DFT results

Compound; Space group; System; Functional; Remark; Result
Al4In3GaN8; Cm; -; DFT (PBEsol); doubtful: it relaxed to a cell whose proportions differ from the given one's by over 8%; formation energy referenced to the P3m1 phases of AlGaN2 and AlInN2 8.748 meV per atom
As2Se3 (arsenic(III) selenide); #12; arsenic-site ruthenium (Ru_As) (6-fold site), 1 in 12; rVV10; -; substitution energy 0.02 eV
Zr3Mn3Ge2Si; #189; (10-10) facet, 17.0 Å film; DFT (PBEsol); -; "density of states within about 0.2 eV of the Fermi energy 0.900 states/eV per atom; DOS spin polarization near E_F -21.91 %; maximum site-projected spin moment 2.770 Bohr magnetons"
Ag2Ga3Al6; #166; gallium-site cadmium (Cd_Ga) (site 1 of 2), 1 in 12; DFT (PBEsol); -; substitution energy 0.35 eV
ScTe (scandium monotelluride); #194; (11-20) facet, 4.1 Å film; HSE06 hybrid DFT; -; WF 3.71 eV
A15 V3Al; -; aluminum-site mercury (Hg_Al), 1 in 8; r2SCAN+rVV10; -; "density of states within about 0.4 eV of the Fermi energy 1.242 states/eV per atom; DOS spin polarization near E_F -8.03 %; net μ_spin per cell 9.784 Bohr magnetons; maximum site-projected spin moment 0.349 Bohr magnetons"
TiNbGe; I4/mmm; Sn substituting for Nb, 1 in 10; SevenNet-l3i5 (machine-learned potential); -; substitution energy 1.24 eV
HfRhNiSn; #216; (110) facet, 6.7 Å film; HSE06 hybrid DFT; -; calculated band-gap energy 0.00 eV